First-principles data

SiHMe3 adsorbed on TiN(111), with a full layer of O in the places of the next N, coverage 1.08 per nm², intact by r2SCAN+rVV10 (remark: an idealized termination) => net Bader charge on the adsorbate 0.01 e, work function change on adsorption 0.22 eV
Ru(dmbd)(CO)3 adsorbed on Ru(0001) precovered with 7.5 NH per nm², 1.59 nm² cell, dmbd: 2,3-dimethylbutadiene by rev-vdW-DF2 => net Bader charge on the adsorbate -1.30 e, work function change on adsorption 0.40 eV, highest harmonic wavenumber of the adsorbate 3129 cm-1
FNO on the hydroxylated (0001) face of alpha-phase Al₂O₃ bearing 15.3 bridging OH nm⁻², coverage 0.73 per nm², intact by r2SCAN+rVV10 => net Bader charge on the adsorbate -0.15 e, vacuum level shift on adsorption 0.37 eV
ClF₃ on α-quartz SiO₂(0001) with 9.7 geminal silanols per nm², coverage 0.70 per nm², intact by r2SCAN+rVV10 => net Bader charge on the adsorbate -0.11 e, vacuum level shift on adsorption 0.19 eV
SiCl₂I(ads) on Si-terminated WSi₂(112), tetragonal phase by rev-vdW-DF2 => net Bader charge on the adsorbate -0.28 e, work function change on adsorption (one adsorbate per 1.24 nm²) 0.33 eV, highest harmonic wavenumber of the adsorbate 530 cm-1
Mo(CH₂CHCHCH₂)₂(ads) on Mo(110) by rev-vdW-DF2 => net Bader charge on the adsorbate -2.10 e, work function change on adsorption (one adsorbate per 1.12 nm²) -1.06 eV, highest harmonic wavenumber of the adsorbate 3047 cm-1
H₂ on O/Rh(111) at an O precoverage of 7.9 atoms/nm², 1.01 nm² cell by rev-vdW-DF2 => net Bader charge on the adsorbate 0.00 e, work function change on adsorption -0.02 eV, highest harmonic wavenumber of the adsorbate 4276 cm-1
C₂H₆ on free-standing graphene, coverage 0.77 per nm², intact by r2SCAN+rVV10 => net Bader charge on the adsorbate 0.00 e, work function change on adsorption 0.00 eV